Computed values

| crystal | symmetry | system | functional | remark | result |
|---|---|---|---|---|---|
| Co2Ge | Pnma | dilute point defect B_{Ge} | r²SCAN | - | heat of solution at saturation 0.89 eV; change of volume -4.7 Å³ per solute atom |
| Fe2CoSe4 | C2/m | Mn as a dilute alloying solute | r²SCAN | it replaces Fe | heat of solution at saturation 0.10 eV; change of volume 2.9 Å³ per solute atom; solute moment 3.6 μB |
| Al12Mn | Im-3 | Co as a dilute alloying solute | r²SCAN | it replaces Mn | heat of solution at saturation 0.71 eV; change of volume -4.9 Å³ per solute atom; solute moment 0.6 μB |